## orthorhombic ZrWMo (space group Imma, orthorhombic), +1% biaxial strain in the (001) plane
EAM (force field) results
energy relative to the unstrained cell: 3.963 meV/atom
mean in-plane stress, positive in tension: 3.412 GPa

## tetragonal Sr3HfTiO7 (space group I4mm, tetragonal), +2.4% biaxial strain in the (001) plane, other dimensions held
SevenNet-l3i5+D3(BJ) (machine-learned potential) results
energy relative to the unstrained cell: 16.04 meV/atom
mean in-plane stress, positive in tension: 7.247 GPa

## tetragonal LaYV2O8 (space group I-4m2, tetragonal), +2.25% shear strain between [110] and [001]
PBEsol results
energy relative to the unstrained cell: 0.862 meV/atom
shear stress: 0.881 GPa

## rhombohedral CdZnSe2 (space group R3m, rhombohedral), -1% biaxial strain in the (0001) plane
Stillinger-Weber (force field) results
energy relative to the unstrained cell: 2.058 meV/atom
mean in-plane stress, positive in tension: -1.327 GPa

## tetragonal BaSrHf2O6 (space group P4/mmm, tetragonal), -0.8% biaxial strain in the (001) plane
vdW-DF-cx results
energy relative to the unstrained cell: 2.339 meV/atom
mean in-plane stress, positive in tension: -3.378 GPa

## tetragonal Pb3S2Se (space group I4/mmm, tetragonal), -1% biaxial strain in the (001) plane
PET-OMat-S (machine-learned potential) results
energy relative to the unstrained cell: 2.339 meV/atom
mean in-plane stress, positive in tension: -1.366 GPa

## hexagonal Zn2InAlO5 (space group P6_3/mmc, hexagonal), +2% biaxial strain in the (0001) plane
WC results
energy relative to the unstrained cell: 7.270 meV/atom
mean in-plane stress, positive in tension: 4.976 GPa

## rhombohedral PbSc2B2O7 (space group R32, rhombohedral), +2% uniaxial strain along [0001], other dimensions held
PBE results
energy relative to the unstrained cell: 1.962 meV/atom
uniaxial stress, positive in tension: 2.003 GPa

## Fe2AlB2 MAB phase, +1.6% biaxial strain in the (001) plane, other dimensions held
MACE-MPA-0 (machine-learned potential) results
energy relative to the unstrained cell: 6.473 meV/atom
mean in-plane stress, positive in tension: 7.064 GPa

## rhombohedral Co4GeSi3 (space group R3, rhombohedral), -3.6% biaxial strain in the (10-10) plane
MACE-MPA-0 (machine-learned potential) results
energy relative to the unstrained cell: 42.59 meV/atom
mean in-plane stress, positive in tension: -17.62 GPa

## RbCd4As3 (space group R-3m), +2% biaxial strain in the (0001) plane, other dimensions held
PBE results
energy relative to the unstrained cell: 5.584 meV/atom
mean in-plane stress, positive in tension: 1.734 GPa

## AuBr (gold monobromide), sheet, +6% uniaxial strain in its plane, at right angles to a shortest lattice vector, other dimensions held
PBEsol results
energy relative to the unstrained cell: 6.141 meV/atom
uniaxial stress, positive in tension: 0.738 N/m

## NbAs (space group I41md), +3% uniaxial strain along [100]
PET-OMat-S+D3(BJ) (machine-learned potential) results
energy relative to the unstrained cell: 8.256 meV/atom
uniaxial stress, positive in tension: 5.209 GPa

## orthorhombic Mo2TaNbO8 (space group Cmm2, orthorhombic), -3% biaxial strain in the (001) plane
LDA results
remark: doubtful
energy relative to the unstrained cell: 23.50 meV/atom

## delafossite CuInO2 (space group R-3m), -1% uniaxial strain along [0001]
PET-OMat-S+D3(BJ) (machine-learned potential) results
energy relative to the unstrained cell: 1.020 meV/atom
uniaxial stress, positive in tension: -2.353 GPa

## orthorhombic ZrNiSi2 (space group Pmn2_1, orthorhombic), +1.6% biaxial strain in the (001) plane, other dimensions held
MACE-MPA-0 (machine-learned potential) results
energy relative to the unstrained cell: 8.253 meV/atom
mean in-plane stress, positive in tension: 5.517 GPa

## tetragonal ZrTaCN (space group P4/mmm, tetragonal), +1.6% uniaxial strain along [001], other dimensions held
SevenNet-l3i5 (machine-learned potential) results
energy relative to the unstrained cell: 4.521 meV/atom
uniaxial stress, positive in tension: 7.468 GPa

## hexagonal HfSn2 (space group P6_222, hexagonal), +1.2% biaxial strain in the (0001) plane
PBE results
remark: doubtful
energy relative to the unstrained cell: 4.126 meV/atom

## rutile (titania), +2.4% uniaxial strain along [001], other dimensions held
PBE results
energy relative to the unstrained cell: 8.167 meV/atom
uniaxial stress, positive in tension: 10.44 GPa

## BiSbSe3, sheet, -1% uniaxial strain along a shortest lattice vector
LDA results
energy relative to the unstrained cell: 0.600 meV/atom
uniaxial stress, positive in tension: -0.679 N/m

## monoclinic BiSb3Se2Te4 (space group Cm, monoclinic), +2.25% uniaxial strain along [010]
PBE+D3(BJ) results
energy relative to the unstrained cell: 2.527 meV/atom
uniaxial stress, positive in tension: 1.192 GPa

## MgZnO2 (space group R3m), +1.6% biaxial strain in the (0001) plane
PBEsol results
energy relative to the unstrained cell: 4.485 meV/atom
mean in-plane stress, positive in tension: 3.920 GPa

## orthorhombic Ti4CN3 (space group Cmmm, orthorhombic), +1.6% biaxial strain in the (010) plane, other dimensions held
PET-OMat-S (machine-learned potential) results
energy relative to the unstrained cell: 9.490 meV/atom
mean in-plane stress, positive in tension: 9.303 GPa

## CsCl-type ScRu, +3% biaxial strain in the (111) plane
PET-OMAD-S (machine-learned potential) results
energy relative to the unstrained cell: 15.21 meV/atom
mean in-plane stress, positive in tension: 5.153 GPa

## stannite CZGSe, +3% biaxial strain in the (001) plane
PBEsol results
energy relative to the unstrained cell: 8.515 meV/atom
mean in-plane stress, positive in tension: 2.103 GPa

## orthorhombic SiGe (space group Iba2, orthorhombic), +2.4% biaxial strain in the (001) plane
Tersoff (force field) results
energy relative to the unstrained cell: 9.739 meV/atom
mean in-plane stress, positive in tension: 3.271 GPa

## tetragonal BaSrTi2O6 (BST50) (space group P4/mmm, tetragonal), +3% biaxial strain in the (001) plane, other dimensions held
PBE results
energy relative to the unstrained cell: 24.60 meV/atom
mean in-plane stress, positive in tension: 9.882 GPa

## β-quartz silicon dioxide, +3% biaxial strain in the (10-10) plane
PBE results
energy relative to the unstrained cell: 15.79 meV/atom
mean in-plane stress, positive in tension: 5.994 GPa

## Ta2NbV3N6 (space group P-6), +2% biaxial strain in the (0001) plane
MACE-MPA-0 (machine-learned potential) results
energy relative to the unstrained cell: 12.26 meV/atom
mean in-plane stress, positive in tension: 8.956 GPa

## hexagonal WMoS2Se2 (space group P-6m2, hexagonal), +2.4% biaxial strain in the (0001) plane
PBE+D3(BJ) results
energy relative to the unstrained cell: 16.41 meV/atom
mean in-plane stress, positive in tension: 5.681 GPa

## tetragonal SnPb2S3 (space group I4/mmm, tetragonal), +0.75% uniaxial strain along [001]
SCAN results
energy relative to the unstrained cell: 0.601 meV/atom
uniaxial stress, positive in tension: 1.029 GPa

## monoclinic Ga3Al2AsSb4 (space group Cm, monoclinic), -2% biaxial strain in the (001) plane
MACE-MPA-0+D3(BJ) (machine-learned potential) results
energy relative to the unstrained cell: 6.099 meV/atom
mean in-plane stress, positive in tension: -1.803 GPa